DFT results

ZrPO4 (space group Cm) was studied in r2SCAN meta-GGA, where its electron effective mass along [010] equals 1.4 m_e, its electron effective mass along the a axis equals 1.5 m_e and its effective electron mass along c* equals 4.5 m_e.
Within r2SCAN+U, Mn4Ac2Ba2O11 (space group Cmmm) is found to have a me*[001] of 0.24 m_e and an electron effective mass along the a axis of 2.3 m_e.
Within r2SCAN meta-GGA, Al2CdGeO6 (space group C2/c) is found to have an electron effective mass me* at 5° from the (001) normal of 0.36 m_e, an electron effective mass along [010] of 0.40 m_e and an electron effective mass at 5° from the a axis of 0.43 m_e.
La4Si2O7S3 (space group I41/amd) was studied in r2SCAN meta-GGA, where its effective mass of conduction electrons within the a–b plane equals 6.4 m_e and its me*[001] equals 2.7 m_e.